Q: What does PET-MAD-S 1.6 (machine-learned potential) give for Ba5CaSr3Mg3 (Cmm2, No. 35)?
A: The G_Hill is 7.74 GPa, the E_Hill is 18.79 GPa, the highest Γ-point phonon frequency of the simulation cell is 159.0 cm-1, the Ba2SrMg–Ca2SrMg mixing energy (P4/mmm endmembers as reference) is 7.340 meV atom⁻¹, the Poisson's ratio (Voigt–Reuss–Hill average) is 0.214 and the aggregate compressional wave velocity VP is 2.678 km/s.